Computed values

Formula	Space group	System	Functional	Remark	Substitution energy [eV]
RbVN<sub>2</sub>	Fd-3m	P at the N position, 1/16 substitution	AM05	doubtful: it includes the strain energy of another functional's geometry	1.46